When RbK2PtO4 (space group I-4m2, tetragonal) is calculated with r2SCAN + spin-orbit coupling, the E_MAE is 19 meV per magnetic atom.
We ran r2SCAN+rVV10 on K6HgBr8 (space group R-3, rhombohedral) and found that its absolute value of the nuclear quadrupole coupling constant of mercury is 3.67 MHz and its highest NQR transition frequency for Hg is 1.84 MHz.
We ran r2SCAN with HSE06 band edges on a gadolinium atom occupying a silicon lattice site (Gd(Si)) in β-silicon nitride (remark: 4f levels left out) and found that its (0/-1) charge transition level above the VBM is 1.27 eV and its (0/-1) charge transition level below the CBM is 4.50 eV.
When CaCo2In3 (space group Cmcm, orthorhombic) is calculated with r2SCAN + spin-orbit coupling, the orbital moment per Ca atom (M ∥ c) is -0.002 Bohr magnetons and the μ_orb of Ca (spins ∥ a) is -0.001 Bohr magnetons.